Calculated properties

Formula & Symmetry & Case & Method & V/N [A^3/atom] \\
\hline
Si5GeN8 & Pm, #6 & -3% biaxial strain in the (001) plane & PET-MAD-S 1.6 (machine-learned potential) & 10.3 \\
LaSnAlTiO6 & F-43m & - & r²SCAN & 11.4 \\